DFT results

Q: What does HISS give for an O vacancy with added 2 H near the interface of SiO2 on Si(001) (model 2) (1.4 Å into the amorphous SiO2 from interface 1) (remark: one site in one model; one charge is only metastable; the passivant doesn't stay bonded at the defect; the same calculation in HSE06 missed its lab check)?
A: The transition level above valence band of Si (+2/0) is -1.27 eV and the transition level above valence band of Si (+1/0) is -3.35 eV.